At the optB88-vdW//r²SCAN+rVV10 level, tetrakis(dimethylamido)hafnium adsorbed on a full inhibitor layer of aniline (bound by aniline → C6H6N* + H*; 1.4 per nm²) on SiO2 (amorphous, dried, strained exposed Si, 1.4 free OH/nm²) (1.45 nm² surface unit cell) (remark: not checked against measurements; one patch of a glass that a learned potential made; the slab has a lower form) shows an energy change on adsorption of the intact molecule (negative if bound) of -2.08 eV.